Calculated properties

[r2SCAN+rVV10] α-cristobalite SiO2(101) with 4.9 single silanols per nm², band of the O-H stretch of weakly hydrogen-bonded OH bonded to Si (the 3rd highest in wavenumber of 3 such; one mode per cell) at the reacting site after the step O-H* + HfCp2Cl2 → O-Hf(C5H5)2Cl* + HCl, 1.6 nm² cell (remark: such values missed their lab check in r2SCAN+rVV10; the product may have lower forms; rough for a hydrogen-bonded group): ν_anh (Morse estimate) = 3466 cm-1